First-principles data

compound	space group	system	experimental value	functional	remark	surface energy [J/m2]
NaSbSe2 (110) surface	#15	-	-	r²SCAN	-	0.2
C40 tantalum disilicide (20-21) surface	#180	-	-	r2SCAN+rVV10	-	2.6
YGaAl (10-13) surface	#194	-	-	PBEsol	-	1.3
ordered BeTe0.5Se0.5 (100) surface	#115	-	-	r2SCAN+rVV10	-	0.6
Mn2BeB (100) surface	#38	-	-	r²SCAN	-	2.6
BaLaGa3O7 (221) surface	#35	-	-	r²SCAN	-	1.1
Ag2FeSnS4 (102) surface	#82	-	-	r²SCAN	may be polar	0.5
OsPt7BeSi3 (0001) surface	#160	-	-	r²SCAN	-	1.9
FePd2Be15 (10-11) surface	#156	-	-	PBEsol	-	2.4
Sn7GeO16	Immm	(100) surface	-	r²SCAN	-	1.2
RbPd2P2 (001) surface	#15	-	-	r²SCAN	-	0.3
MgTiNi2Bi2 (102) surface	#122	nonmagnetic calculation	-	r²SCAN	-	1.2
MgHfAgB3 (0001) surface	#166	-	-	r²SCAN	-	0.9
ZnCoS2 (112) surface	#115	-	-	PBEsol	-	0.7
GdBiFe2O6 (101) surface	#6	-	-	r²SCAN	may be polar	1.1
Sn4Bi3 (321) surface	#220	-	-	r2SCAN+rVV10	perhaps lowered by a distortion	0.5
titania (TiO2)	#60	(012) facet	TiO2 (rutile, P42/mnm): mean surface energy = 2.2 J/m² (surface enthalpy)	r²SCAN	perhaps lowered by a distortion	1.3
CsRbZrTe3 (211) surface	#57	-	-	r²SCAN	perhaps lowered by a distortion	0.2
tolovkite (IrSbS)	#198	(211) facet	-	r²SCAN	may be polar	1.6
VMn2Fe (111) surface	#225	-	-	r²SCAN	-	2.3
diamond cubic elemental silicon (110) surface	#227	-	surface energy = 1.81 J/m² (single crystal, (110) face, double cantilever beam)	r²SCAN	-	1.7
BiRuTe (100) surface	#14	-	-	r2SCAN+rVV10	-	1.1
MgZn2O3 (20-21) surface	#186	-	-	r²SCAN	may be polar	1.4
Na2SnS3 (111) surface	#12	-	-	r2SCAN+rVV10	-	0.6